Calculated properties

Compound  Space group  System  Functional  Remark  Result  experimental value
Zr5Ir  Cmmm, no. 65  -  HSE06  -  theoretical band gap 0.0 eV  -
TaTi2Al4  I4/mmm, no. 139  -  HSE06  -  theoretical band gap 0.0 eV  -
LiBiS2  R-3m, no. 166  +1.5% (0001) biaxial strain  r²SCAN  -  lattice constant a 4.017 Å; lattice constant c 18.73 Å; density 5.330 g/cm³; mean distance to the nearest neighbour 2.776 Å; shortest distance from S to its first shell of neighbours 2.756 Å; longest distance from S to its first shell of neighbours 2.837 Å  -
Ti2AuNiAl2  P-6m2  -  EAM (force field)  -  elastic constant C44 12.51 GPa; Poisson's ratio (Hill average) 0.385; longitudinal speed of sound in a polycrystal 4.205 km/s; transverse speed of sound in a polycrystal 1.821 km/s; elastic Debye temperature 239.3 K  -
In4Bi  P-3m1, no. 164  uniaxial ε_[1-100] = +1.6%, ε⊥ = 0  MACE-MPA-0 (machine-learned potential)  -  lowest optical phonon at the zone centre (negative if imaginary) 12.94 cm⁻¹  -
AlB2  P6/mmm, no. 191  [0001] axis strained uniaxially by -0.5%  LDA  -  density of states within about 0.2 eV of the Fermi level 0.120 states/eV per atom; energy relative to the unstrained cell 0.296 meV/atom; uniaxial stress, positive in tension -2.255 GPa  -
CaTi2O4-type MgAl2O4  -  [100] axis strained uniaxially by +2.25%  PET-OMAD-S (machine-learned potential)  -  energy relative to the unstrained cell 5.804 meV/atom; uniaxial stress, positive in tension 9.449 GPa  -
ordered Mg0.25Hg0.25Zn0.5S  R3m, no. 160  -  r²SCAN  -  volume 22 Å³ per atom  -
TaNbPt4Al6  I4/mmm  -  r²SCAN  -  theoretical band gap 0.0 eV  -
V2MoTe6  C2/m, no. 12  [010] axis strained uniaxially by -0.75%  rVV10  -  lowest optical phonon at the zone centre (negative if imaginary) 55.60 cm⁻¹  -
CaYTiPt2  I-4m2, no. 119  -  PBEsol  -  volume 22 Å³ per atom  -
PbSi5  C2/m, no. 12  +2.4% (001) biaxial strain  r²SCAN  -  theoretical band gap 0.3 eV  -
In2Ga2NSb3  P3m1, no. 156  -  r²SCAN  -  lattice constant a 4.202 Å; lattice constant c 13.99 Å; density 5.808 g/cm³; mean distance to the nearest neighbour 2.476 Å; shortest distance from In to its first shell of neighbours 2.144 Å; longest distance from In to its first shell of neighbours 2.471 Å  -
Mo5RuAgAl  Pmm2, no. 25  -  PET-OMat-S (machine-learned potential)  without LO-TO splitting  top optical phonon 342 cm⁻¹  -
Rh2Co3Ni  C2/m  -1% uniaxial strain along [001]  HSE12s  -  net moment 1.7 μB per atom  -
K3O4Br  I4/mmm  -  r²SCAN  -  energy of formation -1.1 eV per atom  -
Sn4GeS5  I4  -  HSE06  -  volume 24 Å³ per atom  -
NbTi2RuN4  P3m1, no. 156  -  PBEsol  -  elastic constant C33 710.7 GPa; elastic constant C44 162.9 GPa; Poisson's ratio (Hill average) 0.276; longitudinal speed of sound in a polycrystal 8.474 km/s; transverse speed of sound in a polycrystal 4.712 km/s; elastic Debye temperature 729.1 K  -
RuO2  Pnnm, no. 58  constrained to the RuN2 lattice  HSE06  -  theoretical band gap 0.0 eV  unstrained RuO2 (rutile, P42/mnm): band gap = 0 eV (metallic, no gap)
Sc2Se  I4/mmm, no. 139  -  r²SCAN  -  density 4.821 g/cm³; mean distance to the nearest neighbour 2.775 Å; lattice constant a 3.890 Å; lattice constant c 15.38 Å; mean distance from the Se site to its 9 nearest neighbours 2.844 Å  -
Zn2Be3Te5  I-4m2, no. 119  -  HSE06  -  theoretical band gap 2.7 eV  -
ordered Na0.5Li0.5BeSb  P-3m1, no. 164  constrained to the NaLiBe2As2 lattice  HLE17  doubtful: the gap is so narrow that the bands may be crossed or inverted  theoretical band gap 0.1 eV  -
Zr4CuGa  I422  -  WC  -  density of states within about 0.4 eV of the Fermi level 1.092 states/eV per atom  -
Ba2InPO6  Fm-3m  +1.5% biaxial strain in the (001) plane  PBEsol  -  lowest optical phonon at the zone centre (negative if imaginary) 123.4 cm⁻¹  -
MnAu2  Immm, no. 71  -  PBEsol  -  energy of formation -0.1 eV per atom  -
CaGa2S2Te2  C2, no. 5  -  PBEsol  -  static permittivity 12  -
MgAg2SiS4  I-42m, no. 121  under 4 GPa pressure  r2SCAN+D3(BJ)  -  static permittivity 7  -
CaMg2Sb2  P-3m1, no. 164  -  PBEsol  -  shear modulus (Hill average) 27.46 GPa; Young's modulus (Hill average) 67.84 GPa; elastic constant C11 82.84 GPa; elastic constant C12 29.68 GPa; elastic constant C13 23.23 GPa  -
Ti2Ni2InSb  I-42d  -  vdW-DF3-opt2  -  hole mass (harmonic mean over directions) 0.960 m_e  -
BaTi2P2  I4/mmm, no. 139  -  PET-OMat-S (machine-learned potential)  without LO-TO splitting  top optical phonon 358 cm⁻¹  -
ordered CsGaBr1.5Cl1.5  P1, no. 1  -  LDA  doubtful: it includes the strain energy of another functional's geometry  energy of formation -1.6 eV per atom  -
Pd6CuAu2Zn3  Cmmm  -  vdW-DF2  -  volume 17 Å³ per atom  -